Simulation summary

1. diamond-cubic Ge (Fd-3m), Bi on Ge's site next to S on Ge's site, at the measured lattice, charge -1, atom: Ge with 1 S at 2.27 Å and 3 Ge at 2.42 to 2.49 Å, 2.3 Å from the defect: HSE06 ΔSCF on r2SCAN geometries (remark: such values missed their lab check; one k-point can split like atoms by about 0.3 eV) ΔEB(Ge 2p) relative to the perfect crystal 0.19 eV
2. rutile GeO₂, (V_{O}–Hᵢ) defect complex, charge +1, atom: Ge with 5 O at 1.79 to 1.86 Å, 2.1 Å from the defect: PBEsol ΔSCF on r2SCAN geometries (remark: such values missed their lab check; the H fills the vacancy) ΔEB(Ge 2p) relative to the perfect crystal 0.50 eV
3. Ge(001) with an overlayer of GeO₂, Ge atom (bonded to 1 O at 1.82 Å and 2 Ge at 2.44 to 2.47 Å; 2.0 Å from the defect's centre; 0.8 Å into the Ge from the interface) at interstitial H (charge -1; 1.0 Å into the amorphous GeO2 from the interface) in a stack: PBEsol ΔSCF on HSE06 geometries (remark: atoms' shifts narrowly missed their lab check; one small model of the interface; includes a wider rearrangement of the stack; atoms move off their sites; the H stays a proton, with its electrons on the stack's own atoms) Ge 2p XPS chemical shift from the mean binding energy inside the defect-free germanium -0.72 eV, Ge 2p binding energy shift due to initial-state effects, relative to the line averaged over the germanium interior before the defect is introduced -1.03 eV, final-state contribution to the Ge 2p core-level shift relative to the mean line inside defect-free Ge 0.31 eV
4. cubic Y₂O₃, (Al_{Y}–Ge_{Y}) defect complex, charge +1, on the Y site with 6 O at 2.28 Å and the Y site with 6 O at 2.25 to 2.33 Å, atom: Ge with 4 O at 1.78 to 1.83 Å, part of the defect: r2SCAN ΔSCF (remark: such values missed their lab check) Ge 2p BE shift referenced to the germanium-on-yttrium defect with charge +1 -0.18 eV, initial-state component of the Ge 2p XPS chemical shift, referenced to germanium substituting for yttrium in the +1 charge state -0.20 eV, final-state relaxation contribution to the Ge 2p BE shift (reference: Ge on the Y sublattice at charge +1) 0.02 eV
5. alpha-quartz SiO₂ (P3₂21), (Ge_{Si}–Cuᵢ) defect complex, charge +1, atom: Ge with 4 O at 1.71 to 1.79 Å, part of the defect: HSE06 ΔSCF on r2SCAN geometries (remark: such values missed their lab check) Ge 2p BE shift referenced to the germanium-on-silicon defect with charge 0 1.22 eV
6. zinc-blende SiGe (F4̄3m), Cu_{Si} defect, an ordered alloy, charge -3, atom: Ge with 1 Cu at 2.29 Å and 3 Si at 2.39 Å, 2.3 Å from the defect: PBEsol ΔSCF on r2SCAN geometries (remark: such values missed their lab check; one k-point can split like atoms by about 0.3 eV) ΔEB(Ge 2p) relative to the perfect crystal -1.43 eV